At the r²SCAN level, Ca2 Cu1 Pt3 Sb4 (space group P-4m2, tetragonal) shows a states at Fermi level with spin-orbit coupling of 0.30 per eV per atom.
According to r2SCAN shifted to the HSE06 gap with spin–orbit coupling, Bi4 Pb1 S7 (space group Cm, monoclinic) has a refractive index at 589 nm (perpendicular to the ab plane) of 4.10, a refractive index at 589 nm (along b) of 4.89 and a refractive index at 589 nm (along a) of 4.77.